{"compound": "CuInHfS4", "space_group": "Imma", "method": "r²SCAN", "electronic permittivity by r2SCAN": 9.49}
{"compound": "Na2NiCuAl4Si2", "space_group": "I4/mmm", "method": "r²SCAN", "density [g/cm³]": 3.24, "energy above competing phases [meV/atom]": 93, "cohesive energy [eV/atom]": 3.63, "states at Fermi level [per eV per atom]": 0.15}
{"compound": "lithium hafnium titanium nitride (Li12Hf5TiN12)", "space_group": "P1, no. 1", "method": "r2SCANh", "calculated band gap [eV]": 2.57}
{"compound": "(013) Ta2Co2GeSi surface", "space_group": "P21/m, no. 11", "system": "no spin", "method": "r²SCAN", "surface energy [J/m²]": 2.64}
{"compound": "(112) Ba3SiO5 surface", "space_group": "I4/mcm, no. 140", "method": "r²SCAN", "ionization potential [eV]": 2.49}
{"compound": "GeSeS", "space_group": "P42/nmc, no. 137", "method": "r2SCAN+D4", "shear modulus [GPa]": 10, "Young's modulus [GPa]": 26}
{"compound": "Cs2LiAlAsP", "space_group": "C2/m, no. 12", "method": "r2SCAN+rVV10", "bulk modulus [GPa]": 25}
{"compound": "scandium zirconium cobalt silicide (ScZrCo2Si2)", "space_group": "P21/m, no. 11", "method": "r²SCAN", "largest atomic moment [μB]": 0.98, "magnetisation [T]": 0.00, "size of the spin polarisation at Fermi level [%]": 2}
{"compound": "Si6O11S2", "space_group": "C2, no. 5", "method": "HSEsol", "volume [Å³ per atom]": 16.2}
{"compound": "rubidium gadolinium yttrium oxide (Rb2GdYO4)", "space_group": "P2/m, no. 10", "method": "r2SCAN+rVV10", "formation energy [eV per atom]": -2.97}
{"compound": "BaAc2Al2TiO9", "space_group": "Cmmm, no. 65", "method": "HSE06", "calculated least direct gap [eV]": 4.03, "calculated band gap with spin-orbit coupling [eV]": 3.91}
{"compound": "titanium rhenium germanide (Ti47ReGe48)", "space_group": "Pm, no. 6", "method": "r²SCAN", "formation energy [eV per atom]": -0.60}